Computed values

crystal & symmetry & case & functional & density of states within about 0.2 eV of the Fermi level [states/eV per atom] & energy relative to the unstrained cell [meV/atom] & uniaxial stress, positive in tension [GPa] \\
\hline
monoclinic RhLiZnGa & Pm, No. 6 & +1.5% uniaxial strain parallel to [001] & GGA-PBEsol & 0.284 & 1.162 & 2.011 \\